CH2 adsorbed on Mo(110) precovered with 1.7 C6H6 per nm², 1.75 nm² cell
functional: rev-vdW-DF2
remark: this method missed its lab check on clean surfaces
reaction energy of formation from gaseous CH4 and gaseous H2: 0.21 eV

atomic H adsorbed on Al/Ni-terminated NiAl(110) precovered with 2.4 dmap per nm², 1.64 nm² cell, dmap: 1-dimethylamino-2-propoxide
functional: RPBE//rev-vdW-DF2
remark: the same calculation in rev-vdW-DF2 missed its lab check on clean surfaces; the layer rearranges into a lower form than its reference
formation energy with H2(g) as the reference state: -0.18 eV

atomic N on Ir(111) pre-covered by 1,1,1,5,5,5-hexafluoropentane-2,4-dionate at 1.9 per nm², 1.61 nm² cell, hfac: hexafluoroacetylacetonate
functional: RPBE//rev-vdW-DF2
remark: the same calculation in rev-vdW-DF2 missed its lab check on clean surfaces
reaction energy of formation from gaseous NH3 and gaseous H2: 1.06 eV

Ga_Si substitutional defect near the SiO2/Al0.25Ga0.75N interface, polar-face model, 1.2 Å into the amorphous SiO2 from interface 2, the N face, (000-1), of Al0.25Ga0.75N against SiO2, at a site bonded to 1 N + 3 O, Fermi level at the VBM of Al0.25Ga0.75N, against α-Ga and Si
functional: HSE06
remark: one site in one model; a hybrid's energy for a metal is a doubtful reference; not checked against measurements
ΔHf (q = 0): 4.10 eV
ΔHf (q = -1): 4.82 eV